* tetragonal zircon BiVO4 (space group I41/amd), Ru substituting for Bi, 1 in 6: B1WC calculated largest gap near EF 2.378 eV, calculated HOMO-LUMO energy gap ΔEHL 2.378 eV, total magnetic moment per cell 5 μB, maximum local spin moment 3.891 μB
* Ga2Al5N7 (space group R3m, no. 160), C-on-N substitution (site 1 of 7), 14.3% C doping: HSE06 (remark: doubtful) calculated largest gap near EF 1.825 eV, total magnetic moment per cell 0.120 μB, maximum local spin moment 0.067 μB
* Al2TaNbO8 (space group C2, no. 5): AM05 calculated largest gap near EF 2.752 eV, calculated HOMO-LUMO energy gap ΔEHL 2.752 eV
* Y2Sc3In2N7 (space group I4mm, no. 107): HSE06 calculated largest gap near EF 1.234 eV, calculated HOMO-LUMO energy gap ΔEHL 1.234 eV
* SiSe2 (silicon diselenide) (space group P2_1/c, no. 14): HSE06 calculated largest gap near EF 3.289 eV, calculated HOMO-LUMO energy gap ΔEHL 3.289 eV; vs observed: SiSe2 (phase not stated): band gap = 2.4 eV
* Mg2GaSbN4 (space group Pmn2_1, no. 31), Au-on-Mg substitution, on 1 of 8 sublattice sites: r2SCAN calculated largest gap near EF 0.597 eV, calculated HOMO-LUMO energy gap ΔEHL 0.407 eV
* Pb4SnSTe4 (space group Cm, no. 8): r²SCAN+rVV10 calculated largest gap near EF 0.716 eV, calculated HOMO-LUMO energy gap ΔEHL 0.716 eV
* tetragonal barium molybdate, Pb-on-Mo substitution, on 1 of 4 sublattice sites: evGW@r²SCAN (remark: doubtful) calculated largest gap near EF 3.841 eV; vs observed: undoped BaMoO4 (scheelite, I41/a): optical gap = 4.3 eV (powder, solid-state synthesis at 900 C, crystallite size 154 nm, UV-Vis absorption)
* In2Al3N5 (space group C2), Zn substituting for Al (site 1 of 2), 1 in 9: HSE06 calculated largest gap near EF 1.810 eV, calculated HOMO-LUMO energy gap ΔEHL 0.550 eV, total magnetic moment per cell 1 μB, maximum local spin moment 0.282 μB
* RbPbAs (space group P6_3mc, no. 186), neutral vacant Rb site, 24-atom supercell: LDA calculated largest gap near EF 0.434 eV, calculated HOMO-LUMO energy gap ΔEHL 0.000 eV
* MgVO3 (space group Cmcm, no. 63), Cl-on-O substitution (2-fold site), on 1 of 18 sublattice sites: HSE06 calculated largest gap near EF 3.276 eV, calculated HOMO-LUMO energy gap ΔEHL 3.276 eV, total magnetic moment per cell 7 μB, maximum local spin moment 1.569 μB
* Ga2AlAsSb2 (space group Pm, no. 6): HSE06 calculated largest gap near EF 0.708 eV, calculated HOMO-LUMO energy gap ΔEHL 0.708 eV
* In3Al2P3Sb2 (space group Cm): B1WC calculated largest gap near EF 0.417 eV, calculated HOMO-LUMO energy gap ΔEHL 0.417 eV
* Ga3Al5P7As (space group R3m, no. 160): HSE06 calculated largest gap near EF 2.115 eV, calculated HOMO-LUMO energy gap ΔEHL 2.115 eV
* Cd2Zn4S5Se (space group R3m, no. 160), Al-on-Zn substitution (site 1 of 4), on 1 of 16 sublattice sites: PBEsol calculated largest gap near EF 0.516 eV, calculated HOMO-LUMO energy gap ΔEHL 0.000 eV
* TiSi4C5 (space group Imm2, no. 44), neutral vacant C site (next to 2 Si and 2 Ti), 50-atom supercell: r²SCAN+rVV10 calculated largest gap near EF 0.692 eV, calculated HOMO-LUMO energy gap ΔEHL 0.692 eV
* CaBi2ZrO6 (space group R3), Cd substituting for Bi (site 2 of 2), 1 in 8: HSE06 calculated largest gap near EF 3.831 eV, calculated HOMO-LUMO energy gap ΔEHL 0.000 eV, total magnetic moment per cell 1 μB, maximum local spin moment 0.089 μB
* Bi2S3O12 (space group C2/c, no. 15), Sb-on-Bi substitution, on 1 of 4 sublattice sites: PBEsol0 (remark: doubtful: the cell isn't fully relaxed) calculated largest gap near EF 6.512 eV, calculated HOMO-LUMO energy gap ΔEHL 6.512 eV
* K4SnO4 (space group P-1), Sr substituting for K (site 4 of 4), 1 in 16: HSE06 calculated largest gap near EF 3.656 eV, calculated HOMO-LUMO energy gap ΔEHL 0.000 eV
* La3Mn2Sb3O14 (space group R-3m), Ge substituting for Sb, 1 in 6: PBEsol (remark: doubtful) calculated largest gap near EF 0.473 eV
* SrSe2 (space group C2/c, no. 15), neutral vacant Sr site, 24-atom supercell: MVS calculated largest gap near EF 1.241 eV, calculated HOMO-LUMO energy gap ΔEHL 0.000 eV
* BaCaCdSb2 (space group Cmc2_1, no. 36), Hg-on-Cd substitution, on 1 of 6 sublattice sites: LDA calculated largest gap near EF 0.269 eV, calculated HOMO-LUMO energy gap ΔEHL 0.269 eV
* SrWO4 (strontium tungstate) (space group C2/c, no. 15), K-on-Sr substitution, on 1 of 4 sublattice sites: HSE06 calculated largest gap near EF 5.703 eV, calculated HOMO-LUMO energy gap ΔEHL 0.000 eV, total magnetic moment per cell 1 μB, maximum local spin moment 0.099 μB
* SrCu2O2 (space group I41/amd), Ca substituting for Sr, 1 in 6: HSE06 calculated largest gap near EF 3.108 eV, calculated HOMO-LUMO energy gap ΔEHL 3.108 eV; vs observed: undoped SrCu2O2 (tetragonal, I41/amd): optical gap = 3.3 eV (direct, approximate)